Compound & Case & Method & ⟨d(C–B)⟩ over 3 B neighbors of the defect C [Å] \\
\hline
c-BN & C–vacancy defect pair (C(N)–Va(B)), net charge -1, approximate point group C3v & HSE06 at r2SCAN's lattice & 1.556 \\